First-principles data

HSE06 on r²SCAN geometries run on Si (#227), interstitial Cl at the Frank partial of interstitial type, Burgers vector 1/3⟨111⟩, line along ⟨110⟩, fault plane (111), core structure: 5/7 ring, with every atom fourfold, one defect per 15.4 Å of line (remark: the same calculation in r2SCAN missed its lab check) finished: binding energy to the dislocation (positive if they attract, charge +1) = 2.16 eV
r²SCAN on r²SCAN+rVV10 geometries run on α-cristobalite SiO2 (101) with silanol number αOH = 4.9 nm⁻² (single silanols), surface O atom (bonded to Si, and to Hf of the adsorbate; 0.4 Å below the adsorbate-free surface's top heavy atom) beside the adsorbed product of the step O-Hf(C5H5)(NMe2)2* + iPrOH → O-Hf(C5H5)(NMe2)(OiPr)* + HNMe2 (earlier: HfCp(NMe2)3 binds at O-H and loses NMe2 as HNMe2), at a coverage of 0.61/nm² (remark: the product may have lower forms) finished: Bader charge of O (ground state) = -1.48 e, Bader charge of O (with the core hole, counting its charge) = -0.84 e
scalar-relativistic ωB97M-V run on an isolated pair of neutral Sc and Mn atoms, lowest electronic state found, relative to the separate atoms (remark: not checked against measurements) finished: interaction energy (1.8 Å apart) = 1.481 eV, interaction energy (2 Å apart) = 1.083 eV
DD-r²SCAN run on HfSiO4 (I41/amd), P on Si's site, net spin 0 μB at charge +1 and 1 μB at charge 0 (remark: one charge is never the lowest (negative U); from an extrapolated curve; such values missed their lab check) finished: relaxation energy (charge 0, from the geometry of charge +1) = 3.27 eV, Huang Rhys factor (charge 0, from the geometry of charge +1) = 65